Computed values

ordered Ta$_{0.5}$Nb$_{0.5}$O in R-3m, no. 166 by DFT (r2SCAN) -> total magnetic moment per atom 0.00 μ_B/atom
Ni$_{4}$Be$_{4}$P in R3m, no. 160 by DFT-PBEsol -> total magnetic moment per atom 0.00 μ_B/atom
Ba$_{4}$GaAl$_{5}$MoO$_{16}$ in I-4m2, no. 119 by DFT-PBEsol -> total magnetic moment per atom 0.00 μ_B/atom
NaCl-type NdTe by r²SCAN+rVV10 (remark: 4f moments left out) -> total magnetic moment per atom 0.00 μ_B/atom
ordered HgSe$_{0.8}$S$_{0.2}$ in R3m, no. 160 by r²SCAN+rVV10 -> total magnetic moment per atom 0.00 μ_B/atom
PbSnC$_{4}$N$_{2}$H$_{16}$I$_{4}$Br$_{2}$ in P1, no. 1 by optB86b-vdW -> total magnetic moment per atom 0.00 μ_B/atom
ScNb$_{3}$O$_{8}$ in P-4m2, no. 115 by DFT (r2SCAN) -> total magnetic moment per atom 0.00 μ_B/atom
TeSe in P4/nmm, no. 129 by r²SCAN+rVV10 -> total magnetic moment per atom 0.00 μ_B/atom
GeAs in Fm-3m, no. 225 by DFT-PBEsol -> total magnetic moment per atom 0.00 μ_B/atom
CoMn$_{4}$N$_{5}$ in I4/m, no. 87 by DFT (r2SCAN) -> total magnetic moment per atom 0.00 μ_B/atom
BaGa$_{2}$O$_{4}$ in Pna2$_{1}$, no. 33 by r²SCANh -> total magnetic moment per atom 0.00 μ_B/atom
Mo$_{2}$IrB$_{3}$ in Cmcm, no. 63 by r²SCAN+rVV10 -> total magnetic moment per atom 0.00 μ_B/atom
WMo$_{2}$Tc$_{3}$Al in P4/nmm, no. 129 by DFT (r2SCAN) -> total magnetic moment per atom 0.00 μ_B/atom
ordered Mg$_{0.2}$Cd$_{0.8}$Te in I-4m2, no. 119 by r²SCAN+rVV10 -> total magnetic moment per atom 0.00 μ_B/atom
ScHfTiN$_{3}$ in Imm2, no. 44 by DFT (r2SCAN) -> total magnetic moment per atom 0.00 μ_B/atom
SrCa$_{2}$Hf$_{2}$O$_{7}$ in Cmc2$_{1}$, no. 36 by hybrid DFT (HSE06) -> total magnetic moment per atom 0.00 μ_B/atom
Li$_{2}$PdH$_{3}$ in Cmcm, no. 63 by DFT (r2SCAN) -> total magnetic moment per atom 0.00 μ_B/atom
AsP in Cmc2$_{1}$, no. 36 by r²SCAN+D4 -> total magnetic moment per atom 0.00 μ_B/atom
Sc$_{2}$NbC$_{3}$ in Immm, no. 71 by DFT (r2SCAN) -> total magnetic moment per atom 0.00 μ_B/atom
GeAsP in Pbam, no. 55 by hybrid DFT (HSE06) -> total magnetic moment per atom 0.00 μ_B/atom
AcVO4 in P21/c by DFT (r2SCAN) -> total magnetic moment per atom 0.00 μ_B/atom
ZnAl in R-3m, no. 166 by DFT (r2SCAN) -> total magnetic moment per atom 0.00 μ_B/atom
NbC$_{6}$ in R-3m, no. 166 by DFT (r2SCAN) -> total magnetic moment per atom 0.00 μ_B/atom
LiSc$_{2}$Al$_{5}$ in I4/mmm, no. 139 by r²SCAN+rVV10 -> total magnetic moment per atom 0.00 μ_B/atom